DFT (r2SCAN) gives ThHf(CN2)N2 (Cmcm) an average volume per atom of 14 A^3/atom.
r²SCAN+rVV10 predicts that Ba3GeO (Pm-3m, #221) has an average volume per atom of 31 A^3/atom.
DFT-PBEsol predicts that Hg3Li5 (P6_3/mcm, #193) has an average volume per atom of 18 A^3/atom.
DFT (r2SCAN) predicts that CuF2K (I-42m, #121) has an average volume per atom of 16 A^3/atom.
DFT (r2SCAN) predicts that LaReW (Imma, #74) has an average volume per atom of 20 A^3/atom.
rev-vdW-DF2 predicts that BiSiTe3 (R-3, #148) has an average volume per atom of 33 A^3/atom.
DFT (r2SCAN) gives Cl2Cs2F3Pd (P4/mmm, #123) an average volume per atom of 27 A^3/atom.
DFT-PBEsol gives ThScB4 (P6/mmm) an average volume per atom of 11 A^3/atom.